Simulation summary

FeTi2O5 (iron titanium oxide) (#63), (0 0 1) surface, 15.0 Å film; PBEsol; ionization potential (IP): 3.70 eV